First-principles data

Formula; Space group; Theory; Result
CmCrPo2O; C2/m; r2SCAN; "EFG Vzz (O) 2.69 ×10²¹ V/m²; O quadrupolar asymmetry parameter ηQ 0.44; unsigned quadrupole coupling constant (QCC) of O 1.67 MHz; maximum oxygen nuclear quadrupole resonance (NQR) frequency 0.483 MHz"
Ba2ZrTaS6; R-3m; r2SCAN; "EFG Vzz (Zr) -6.16 ×10²¹ V/m²; Zr quadrupolar asymmetry parameter ηQ 0.00; unsigned quadrupole coupling constant (QCC) of Zr 26.2 MHz; maximum zirconium nuclear quadrupole resonance (NQR) frequency 7.87 MHz"